Q: What does PET-MAD-S 1.6 (machine-learned potential) give for Ir3PtAl4 (space group P2/m)?
A: The softest optical mode frequency at q = 0 (negative if unstable) is 67.77 cm-1.

Task: estimate the PET-OMat-S (machine-learned potential) result for TaTi5O12 (space group C2/m).
Answer: softest optical mode frequency at q = 0 (negative if unstable) 65.01 cm-1

Q: What does MACE-MPA-0 (machine-learned potential) give for Be2AlGaSi2P6 (space group P1)?
A: The softest optical mode frequency at q = 0 (negative if unstable) is 104.2 cm-1.

Task: estimate the PET-OMat-S+D3(BJ) (machine-learned potential) result for C$_{8}$H$_{18}$N$_{2}$O$_{4}$ (space group C2/m, #12) (under 2 GPa pressure).
Answer: softest optical mode frequency at q = 0 (negative if unstable) -178.5 cm-1